DFT results

Formula; Method; Nearest-neighbor Hf-Hf distance (shortest) [Å]
(30-34)[1-210] symmetric tilt GB in hcp Hf; DFT-r2SCAN; 2.84